r2SCAN+D3(BJ) gives a neutral O vacancy (site 2 of 4) in Ba2Ru3O10 [P-1] (30-atom cell) a density of states within about 0.4 eV of the Fermi level of 0.517 states/eV per atom.

rVV10 gives Hf substituting for In (6-fold site) in In3Se4 [R-3m] (1 in 12) a substitution energy of -1.02 eV.

r2SCAN+SOC gives the (110) surface of BaSrAgBi [F-43m] (11.5 Å film) (remark: doubtful: it includes the strain energy of another functional's geometry) a surface energy of 0.49 J/m².

SOGGA predicts that Pb at the Ga position in Ga2O7Si2 [#14] (1 out of 8) (remark: doubtful: it includes the strain energy of another functional's geometry) has a substitution energy of 3.38 eV.

HSE gives As4Mg2SiSn [#82] a bulk modulus of 60 GPa.

r²SCAN gives YSc2Hf3C6 [C2/m] a density of states within about 0.4 eV of the Fermi level of 0.469 states/eV per atom.

rVV10 gives a 2D sheet of O5SeU [#11] (1 monolayer) an ionization potential of 7.40 eV.

LAK gives Te substituting for S in MgCu2SiSSe3 [Cm] (1 in 4) (remark: doubtful: it includes the strain energy of another functional's geometry) a substitution energy of 1.41 eV.